DFT results

According to rVV10, a neutral V_Y center in Sc1 Y1 (P-6m2) (36-atom supercell at -2.4% (0001) epitaxial strain) has an electronic DOS in a window of about ±0.4 eV centered on the Fermi energy of 1.718 states/eV per atom.

According to PW91, alpha′-Ag3In (remark: doubtful) has an electronic DOS in a window of about ±0.4 eV centered on the Fermi energy of 0.342 states/eV per atom.

According to r2SCAN, Mo substituting for Fe in Heusler MnFe2Al (Fm-3m) (1 in 16) (remark: not the ground state; doubtful) has an electronic DOS in a window of about ±0.4 eV centered on the Fermi energy of 0.931 states/eV per atom, a spin polarisation of the electronic states near the Fermi level of -43.52 %, a net spin magnetic moment per cell of 56.94 μB and a largest on-site spin moment of 2.792 μB.

According to r2SCAN, an Al_Si center in MnP-type palladium monosilicide (1/16 substitution) has an electronic DOS in a window of about ±0.4 eV centered on the Fermi energy of 0.243 states/eV per atom.

According to PBEsol, a Sb_Ge center in C1 Ge2 Si1 (P-4m2) (1/16 substitution) has an electronic DOS in a window of about ±0.4 eV centered on the Fermi energy of 0.136 states/eV per atom.

At the PBEsol level, C1 Cr1 N2 Ti2 (P-3m1) shows an electronic DOS in a window of about ±0.4 eV centered on the Fermi energy of 0.377 states/eV per atom, a spin polarisation of the electronic states near the Fermi level of 8.80 % and a largest on-site spin moment of 2.251 μB.

According to LDA, a neutral Li vacancy in LiYGa4 (P-6m2) (36-atom cell) has an electronic DOS in a window of about ±0.4 eV centered on the Fermi energy of 0.120 states/eV per atom.

At the PBE level, As3 Ga6 P1 Sb2 (Cm) shows an electronic DOS in a window of about ±0.4 eV centered on the Fermi energy of 0.319 states/eV per atom.